vacant tungsten site in free-standing monolayer WS2 (2H polytype) with both in-plane lattice constants expanded by 2% / HSE (remark: such sites, shapes and spins missed their lab check) / net spin moment (charge +1) 1 μB / net spin moment (charge 0) 0.0 μB / net spin moment (charge -1) 1 μB
β-Si3N4(0001) with 6.0 OH and 6.0 NH per nm², etch step (*N)2(*NH)Si(OH) + HCl(g) → (*N)(*NH)SiCl(OH) + *NH (HCl breaking the Si-N back bond (to *N)), 1.50 nm² cell / transition-state theory on HSE06-D3(BJ)//r2SCAN+rVV10 with a ωB97M-V cluster correction (remark: r2SCAN+rVV10 missed its lab check on barriers; the surface is metastable, as it has a lower form) / log10 of the rate of crossing the barrier in s⁻¹ (from the gas at 1 Torr, per free site, 25 °C) -44.4 / log10 of the rate of crossing the barrier in s⁻¹ (from the gas at 1 Torr, per free site, 250 °C) -24.4 / log10 of the rate of crossing the barrier in s⁻¹ (from the gas at 1 Torr, per free site, 600 °C) -13.6 / log10 of the rate constant of crossing the barrier in s⁻¹ (from the adsorbed state, 25 °C) -39.7 / log10 of the rate constant of crossing the barrier in s⁻¹ (from the adsorbed state, 250 °C) -17.5 / log10 of the rate constant of crossing the barrier in s⁻¹ (from the adsorbed state, 600 °C) -5.6
single Ni atom adsorbed on clean GaN(10-10) / GGA-PBEsol (remark: the same calculation in r2SCAN+rVV10 missed its lab check on barriers; functionals disagree on its spin) / hopping diffusion barrier in the second easiest direction 1.440 eV
Y substituting for Zr paired with an O vacancy at the 180° domain wall on (100) in polar orthorhombic (Pca2₁) ZrO2, with the tetragonal pattern reversed and the polar layers in register, charge +1, defect at (0, 0, 0) and (0.25, -0.25, -0.25) of the non-polar parent's cell, 3-fold O site, one defect per 51 Å² of wall, wall moving with oxygen crossing the cation plane / r2SCAN on r2SCAN+rVV10 geometries (remark: not checked against measurements; the wall slides freely from some places; a well on the path isn't counted; uncorrected for its images' field, which can attract the wall) / highest overall climb for the wall to pass the defect (easier direction) 1.035 eV / highest overall climb for the wall to pass the defect (harder direction) 1.189 eV
amorphous SiO2 with 4.1 OH/nm², tetrakis(ethylmethylamido)hafnium adsorbed on a full inhibitor layer of bis(dimethylamino)dimethylsilane (bound by SiMe2(NMe2)2 + H* → SiC4H12N* + C2H7N; 2.1 per nm²), 1.45 nm² cell / r2SCAN+rVV10 (remark: not checked against measurements; one patch of a glass that a learned potential made; the slab has a lower form) / molecular adsorption energy (negative if bound) -0.79 eV
AlH3F* dissociation to AlH2F* + H* on the (110) face of the γ phase of TiAl, Al-terminated / RPBE//rev-vdW-DF2 (remark: this method puts whole depositions too far uphill; a bond is so stretched that an adsorbate may be little more than its pieces) / reaction energy (each species adsorbed separately) -0.17 eV
amorphous In-Ga-Zn oxide (In:Ga:Zn = 1:1:2), Zn atom (bonded to 4 O; 2.48 Å from the defect) at interstitial H (charge -1; as a hydroxyl; nearest metals Zn at 2.4 Å, Zn at 2.4 Å, Zn at 2.5 Å, Ga at 2.8 Å and In at 3.0 Å) / r²SCAN (remark: not checked against measurements; a learned potential made the glass; it may ionize in a larger cell; metals trap two of the electrons, and in HSE06 such forms are almost never as stable as charge +1; without the cell's charged background, about 0.2 eV higher per unit of positive charge; with the core hole its sign may differ) / initial-state Zn 1s binding-energy shift (relative to its element's mean in the defect-free film) -0.52 eV / initial-state Zn 1s binding-energy shift (relative to the same atom without the defect) 0.09 eV
amorphous In-Ga-Zn oxide (In:Ga:Zn = 1:2:1), O atom (bonded to 2 Ga and 1 Zn; 2.53 Å from the defect) at interstitial H (charge -1; as H on metal; nearest metals In at 1.8 Å, Ga at 2.2 Å, Ga at 2.7 Å, Zn at 3.1 Å and In at 3.1 Å) / HSE06 on r2SCAN geometries (remark: such values missed their lab check; a learned potential made the glass; usually not the lowest form at this charge) / quadrupole coupling C_Q of ¹⁷O 5.90 MHz
Rh3Ti (space group No. 221), r2SCAN structure / GGA-PBEsol / mean Fermi velocity 5.22 ×10⁵ m/s
non-crystalline In–Ga–Zn oxide with [In]:[Ga]:[Zn] = 4:2:3, H atom (neighbours In at 1.80 Å (which has 5 O); nearest O at 2.54 and 2.76 Å) at interstitial H (charge -1; as H on metal; nearest metals In at 1.8 Å, Zn at 2.3 Å, In at 2.8 Å, Zn at 3.0 Å and Zn at 3.1 Å) / r²SCAN (remark: such values missed their lab check, which had only other elements; a learned potential made the glass; usually not the lowest form at this charge) / quadrupole coupling C_Q of ²H 0.046 MHz / field-gradient asymmetry η 0.05
bare Mo(110), reaction SiH2(NEt2)2 → SiH(NEt2)2* + H* (SiH2(NEt2)2 = bis(diethylamino)silane), 1.12 nm² cell, gas at 10 Pa / transition-state theory on rev-vdW-DF2//r2SCAN+rVV10 (remark: this method missed its lab check on sticking probabilities; an upper limit; crowded by its periodic images; no saddle was found) / log10 of the net rate per site in s⁻¹, ignoring competing reactions (150 °C) 4.3 / log10 of the net rate per site in s⁻¹, ignoring competing reactions (250 °C) 4.2 / log10 of the net rate per site in s⁻¹, ignoring competing reactions (350 °C) 4.2 / log10 of the net rate per site in s⁻¹, ignoring competing reactions (450 °C) 4.2
gallium zinc oxide (amorphous, 5 Ga per 1 Zn), O atom (bonded to 4 Ga; to 3 Ga without the defect; 2.91 Å from the defect) at an O vacancy holding one H (charge -1; as H on metal; the missing O was bonded to 3 Ga; nearest metals Ga at 1.5 Å, Ga at 1.7 Å, Ga at 1.9 Å, Ga at 3.3 Å and Ga at 3.5 Å) / LAK on r2SCAN geometries (remark: such values missed their lab check; a learned potential made the glass; metals trap two of the electrons, and in HSE06 such forms are almost never as stable as charge +1) / quadrupole coupling C_Q of ¹⁷O 3.09 MHz